First-principles data

- CdIn4As4Se [R3m], (11-20) surface, 8.6 Å film: r2SCAN+rVV10 surface formation energy 0.63 J m⁻²
- Nb3S5 [P1], Zr_Nb (site 3 of 6), 1 in 12: GAM (remark: doubtful: it includes the strain energy of another functional's geometry) substitution energy -0.65 eV
- Sc3ZrPd2 [P4/mmm]: PET-OMat-S (machine-learned potential) second-order elastic constant C44 47.00 GPa, VRH Poisson's ratio 0.322, isotropic aggregate VP 4.691 km s⁻¹, isotropic aggregate VS 2.404 km s⁻¹, ΘD (elastic) 295.4 K
- baddeleyite-type hafnium oxide, Cd_Hf, 12.5% Cd: DFT (LDA) total magnetic moment per cell 2 Bohr magnetons, largest on-site spin moment 0.330 Bohr magnetons
- Rb2K2CdP2 [R-3m], (11-20) surface plane, 11.6 Å film: SG4 E_vac − E_CBM 1.89 eV
- MnCoPt6 [P4/mmm], neutral V_Co, 32-atom cell, from the pure elements: DFT-PBEsol (remark: not the ground state) formation energy E_f 0.75 eV
- BaSnZnSb2 [Cc], neutral V_Ba, 30-atom cell, from the pure elements: optB88-vdW (remark: doubtful: it includes the strain energy of another functional's geometry) formation energy E_f 3.03 eV
- TaW5Mo2 [I4/mmm], neutral Mo_W (next to 8 W), 32-atom cell, from the pure elements: DFT-r2SCAN formation energy E_f 0.02 eV
- Zr3GaN [Cmcm], (110) surface, 12.9 Å film: DFT-HSE06 DOS within ~0.2 eV of EF 0.570 states/eV per atom
- Nb2Cr3Al [R-3m], neutral Al_Nb, 24-atom cell: r2SCAN+rVV10 DOS within ~0.4 eV of EF 0.707 states/eV per atom
- CrNi14Ga [P4/mmm], neutral V_Ni (site 2 of 5), 32-atom cell, from the pure elements: PET-OMat-S (machine-learned potential) formation energy E_f 1.42 eV
- ordered Sn0.5Ge0.5O [P4/nmm], neutral Ge_i, 32-atom cell, from the pure elements: r2SCAN+rVV10 formation energy E_f 3.77 eV
- chalcopyrite magnesium silicon arsenide, Y_Mg, 1 in 16: DFT-r2SCAN substitution energy 0.47 eV
- Cu2InSe2S [Cc], (010) surface, 17.6 Å film: r2SCAN+SOC DOS within ~0.2 eV of EF 0.576 states/eV per atom
- ScHfZr2 [Pnma], (001) surface, 12.8 Å film: DFT-PBEsol work function 3.22 eV
- NaAg2BiBr6 [R3], Ca_Na, 1 in 4: DFT-r2SCAN lattice constant a 7.288 Å, cell length c 19.84 Å, average distance from the dopant site to its 6 nearest neighbors 2.910 Å, per-atom volume change ΔV/V0 0.810 %